Simulation summary

AgCd2GaS4 (silver cadmium gallium sulfide) (No. 121) was studied in mBJ, where its mean electron effective mass equals 0.25 m_e.
Zn2PtO4 (zinc platinum oxide) (No. 74) (ordering with Imma symmetry, 46% of pairs unlike) was studied in r²SCAN, where its formation energy equals -0.96 eV/atom.